DFT results

At the rev-vdW-DF2//r2SCAN+rVV10 level, the reaction O-GeCl3* + Sb(SiMe3)3 → O-GeCl2(Sb(SiMe3)2)* + SiMe3Cl (ligand swap with a co-reactant; following O-H* + GeCl4 → O-GeCl3* + HCl; the grafted Ge is bonded to one O of the surface) on α-cristobalite SiO$_{2}$(101) terminated by 4.9 non-geminal single silanol groups per nm² (1.63 nm² surface cell) (remark: not checked against measurements) shows an activation barrier (from the adsorbed state) of 0.46 eV, a transition-state energy (relative to the separated reactants) of -0.29 eV, a reverse barrier (from the adsorbed products) of 1.66 eV and an overall barrier (largest rise from any state to a later one, desorption included) of 0.60 eV. At the rev-vdW-DF2//r2SCAN+rVV10 level, the reaction Ge-H* + ZrCp(NMe2)3 → Ge-Zr(C5H5)(NMe2)2* + HNMe2 (ligand exchange on a hydrogen-ended surface) on H-saturated Ge(100)-(2×1) dimer surface, one H per dimer atom (1.28 nm² surface cell) (remark: not checked against measurements; a lower path may exist) shows an activation barrier (from the adsorbed state) of 0.18 eV, a transition-state energy (relative to the separated reactants) of -0.40 eV, a reverse barrier (from the adsorbed products) of 0.65 eV and an overall barrier (largest rise from any state to a later one, desorption included) of 0.46 eV. At the rev-vdW-DF2//r2SCAN+rVV10 level, the etch step (*Si)2(*SiI)SiI + HF(g) → (*Si)2SiIF + *SiHI (HF breaking the Si-Si dimer bond) on (100) silicon with a 2×1 dimer reconstruction and every dimer atom singly I-terminated (1.18 nm² surface cell) (remark: r2SCAN+rVV10 missed its lab check on barriers; a higher saddle may lie on the way; a lower path may exist; includes the strain of a crowded layer) shows an activation barrier (from the adsorbed state) of 2.21 eV, a transition-state energy (relative to the separated reactants) of 2.00 eV and a reverse barrier of 1.78 eV.